Simulation summary

At the PBEsol (partly with r2SCAN force constants) + T-matrix and Boltzmann transport level, the K_Ga defect in α-gallium nitride (-2 charge state, 1 × 10²⁰ defects per cm³, excluding phonon scattering by free carriers) (remark: the same calculation in r2SCAN missed its lab check on dopants that give free carriers; the defect's scattering is probably a little low) shows a lattice thermal conductivity at 300 K (perpendicular to c) of 92.3 W/(m K) and a lattice thermal conductivity at 300 K (along c) of 88.5 W/(m K).